{"compound": "interstitial H near the interface of SiO2 on the polar faces of 4H-SiC (model 3)", "system": "2.3 Å into the 4H-SiC from interface 2, the C face, (000-1), of 4H-SiC against SiO2, bonded to 1 C at charge +1, bonded to 3 Si at charge -1", "method": "HISS", "remark": "one site in one model; a metastable level in HSE06; its depth differs with its charge; the same calculation in HSE06 missed its lab check", "thermodynamic charge-state transition energy (0/-1) measured from the valence band top of 4H-SiC [eV]": 1.90}
{"compound": "amorphous phase of In-Ga-Zn-O with 2:3:1 cation stoichiometry", "system": "H atom (of a hydroxyl; nearest O at 0.971 and 2.47 Å; its O has Zn at 2.23 Å (which has 5 O), Ga at 2.32 Å (5 O), In at 2.39 Å (6 O), In at 2.45 Å (6 O)) at an O vacancy holding two H (charge +2; as one H on metal and a hydroxyl; the missing O was bonded to 1 In and 2 Ga; nearest metals Ga at 1.9 Å, In at 2.1 Å, Ga at 2.5 Å, In at 3.1 Å and Ga at 3.5 Å)", "method": "r2SCAN", "remark": "such values missed their lab check, which had only other elements; a learned potential made the glass", "²H QCC (C_Q) [MHz]": 0.287, "electric field gradient asymmetry parameter": 0.01}
{"compound": "Os2Al3", "space_group": "I4/mmm", "system": "free-standing 0.71 nm thick (001) film, 5 atomic layers, both faces Al-terminated and cut 1.26 Å above the next Os layer, 300 K, current along [110]", "method": "PBEsol + non-self-consistent spin-orbit coupling on rescaled r2SCAN geometries", "remark": "not checked against measurements", "G_ball/W [G₀/nm]": 4.29, "specific ballistic conductance G_b/A [×10¹⁵ S/m²]": 0.469, "Sharvin conductance per unit area relative to the bulk value": 0.847, "σ/σ_bulk in the constant relaxation time approximation with τ = τ_bulk": 1.19}
{"compound": "gaseous AlMe2(OMe)", "system": "name: methoxodimethylaluminium", "method": "G0W0@ωB97X-D3(BJ)//ωB97X-D3(BJ)", "remark": "not checked against measurements", "ionization energy of occupied level 2, counted from the highest, degenerate levels grouped [eV]": 10.7, "ionization energy of occupied level 3, counted from the highest, degenerate levels grouped [eV]": 11.0, "ionization energy of occupied level 4, counted from the highest, degenerate levels grouped [eV]": 12.3, "ionization energy of occupied level 5, counted from the highest, degenerate levels grouped [eV]": 13.8, "ionization energy of occupied level 6, counted from the highest, degenerate levels grouped [eV]": 14.0, "ionization energy of occupied level 7, counted from the highest, degenerate levels grouped [eV]": 15.1}
{"compound": "amorphous SiO2 with a surface OH density of 4.1 nm⁻²", "system": "loss peak (mostly the symmetric C-H stretch of CH3 bonded to N) in the infrared difference spectrum (after less before, reacting groups only, field normal to the surface, 20 cm-1 line width) of the step O-H* + O-Hf(C5H5)(NMe2)2* → (O)2Hf(C5H5)(NMe2)* + HNMe2 (earlier: HfCp(NMe2)3 binds at O-H and loses NMe2 as HNMe2), cell area 1.5 nm²", "method": "r2SCAN+rVV10", "remark": "such values missed their lab check in r2SCAN+rVV10; one small patch, and a learned potential made the glass; the product may have lower forms", "wave number (harmonic) [cm-1]": 2940}
{"compound": "Ru(tmm)(CO)3 adsorbed on Al-terminated RuAl(100) precovered with 6.2 CH3 per nm²", "system": "1.61 nm² cell, tmm: trimethylenemethane", "method": "rev-vdW-DF2", "sum of net atomic Bader charges over the adsorbate [e]": -0.09, "work function change upon adsorption, ΔΦ [eV]": -0.73, "upper end of the adsorbate's harmonic vibrational spectrum [cm-1]": 3143}
{"compound": "Zn2SnO4 (P4122) with 6.25% of the Zn sites occupied by Sb (1.5×10²¹ cm⁻³)", "system": "periodic supercell, dopant charge state q = 0, site next to 4 O, undoped r2SCAN cell parameters, site point group 2, SOC not included", "method": "LAK on r2SCAN geometries", "remark": "the same calculation in HSE06 missed its lab check; the Fermi level is uncertain", "Fermi level with the valence band maximum set to zero [eV]": 3.740, "energy upshift ΔE of the fundamental absorption edge [eV]": 1.472}
{"compound": "alpha-aluminum(III) oxide", "system": "(Ga_Al–O_i) defect complex, charge -1, spin 1/2, about C1 symmetry, nucleus: O with 3 Al at 1.81 to 1.96 Å and 1 Ga at 1.91 Å, 3.86 Å from the atom with the most spin", "method": "r2SCAN on HSE06 geometries", "remark": "this charge is never the stable one; in a test radical the isotropic part was over 25% off the all-electron value", "¹⁷O A_iso [MHz]": -31.6, "¹⁷O anisotropic HFCC A_aniso (A∥ = A_iso + 2A_aniso) [MHz]": -9.01}